Compound, Symmetry, Method, E_form [eV/atom]
SrHF, P4/nmm, DFT (r2SCAN), -2.4
Tl₂UPuO₆, Fm3̄m, DFT (r2SCAN), -2.6
Hf₂CuSi₂, C2/m, DFT (r2SCAN), -0.7
Dy₃Ga₅, Pnma, DFT (r2SCAN), -0.7
La₃Mg₃Ir, Fd3̄m, DFT (r2SCAN), -0.4
C₈H₈OS₂, P1̄, r2SCAN+rVV10, -0.1
RbCuAlF₆, Pnma, r2SCAN+U, -3.1
ScWMo₂, Imm2, DFT (r2SCAN), 0.1
CH₃CoNa₃O₇P₂, P2₁/m, r2SCAN+rVV10, -1.7
La2ZnRhO6, R-3, DFT (r2SCAN), -2.5
Tl3Mn2HfTe6, C2/m, r2SCAN+rVV10, -0.6
Hf₃Mo₂Pt, P3̄m1, DFT (r2SCAN), -0.4
LaMg₂Sb₂, I4/mmm, r2SCAN+rVV10, -0.8
NiCu12Zn3, P4/mmm, DFT (r2SCAN), 0.0
SrCa₃IrO₆, C2, DFT (r2SCAN), -2.6
marcasite CrSb₂, -, DFT (r2SCAN), -0.1